Simulation summary

| formula | space group | functional | phonon free energy at 50 K [meV/atom] | phonon free energy at 100 K [meV/atom] | phonon free energy at 200 K [meV/atom] | phonon free energy at 298 K [meV/atom] | phonon free energy at 600 K [meV/atom] | phonon free energy at 1000 K [meV/atom] |
|---|---|---|---|---|---|---|---|---|
| C3H10Mn2N2Se2 | Cmc21, no. 36 | r²SCAN+rVV10 | 209 | 207 | 199 | 186 | 126 | 8 |
| Ir3ScB4 | P63/m, no. 176 | r²SCAN | 65 | 63 | 53 | 35 | -55 | -230 |
| CaLaCrTiO6 | Pc | r²SCAN+U | 64 | 63 | 55 | 39 | -47 | -216 |
| SiNF | Pmn21 | r²SCAN+rVV10 | 100 | 99 | 93 | 82 | 17 | -118 |
| InSi23 | Pm-3n | r²SCAN | 57 | 55 | 46 | 28 | -65 | -244 |
| Bi2Mg2Ca | P-3m1, no. 164 | r²SCAN+rVV10 | 25 | 19 | -5 | -41 | -194 | -456 |
| CaPdF6 | P-31c | r²SCAN | 55 | 52 | 39 | 18 | -86 | -281 |
| FeK2P2O7 | P-421m, no. 113 | r²SCAN+U | 80 | 78 | 66 | 48 | -42 | -214 |
| monoclinic W3Gd2O12 | - | r²SCAN | 70 | 68 | 56 | 38 | -55 | -232 |
| Al5P3S3 | Pmm2, no. 25 | r²SCAN | 55 | 54 | 43 | 25 | -70 | -253 |
| Ba4Y2Cu6O13 | Pmmm | r²SCAN | 49 | 47 | 34 | 12 | -95 | -295 |
| Sc2S3 | C2/m, no. 12 | r²SCAN | 42 | 41 | 28 | 6 | -102 | -305 |
| GaIrTiMg | F-43m, no. 216 | r²SCAN | 35 | 31 | 13 | -16 | -146 | -377 |
| Mg2TeS | I-42d | r²SCAN+rVV10 | 37 | 33 | 15 | -12 | -139 | -366 |
| K2Co3V2O10H2 | C2/m, no. 12 | r²SCAN+U | 91 | 90 | 80 | 64 | -20 | -184 |
| MoHf2O6 | P-1, no. 2 | r²SCAN+U | 70 | 68 | 61 | 46 | -35 | -197 |
| Ca2NbMoO6 | P21/c | r²SCAN+U | 63 | 62 | 53 | 37 | -50 | -220 |
| LiMoO6P | P21/c, no. 14 | r²SCAN | 87 | 86 | 78 | 65 | -10 | -161 |
| Cs3NpO4(OH)2·3H2O | C2/c, no. 15 | r²SCAN | 148 | 145 | 132 | 112 | 22 | -143 |
| YbCuAl2 | R-3m | r²SCAN | 33 | 29 | 11 | -18 | -150 | -384 |
| Fr2AgCmCl6 | Fm-3m, no. 225 | r²SCAN+rVV10 | 17 | 7 | -26 | -71 | -253 | -555 |
| AlMnCu2Te4 | I-42m, no. 121 | r²SCAN+rVV10 | 25 | 19 | -6 | -42 | -195 | -458 |
| V3Sr5O12F | P63/m, no. 176 | r²SCAN | 63 | 61 | 48 | 27 | -72 | -260 |
| tetragonal InTlSe2 | I4/mcm, no. 140 | r²SCAN+rVV10 | 17 | 8 | -26 | -70 | -252 | -552 |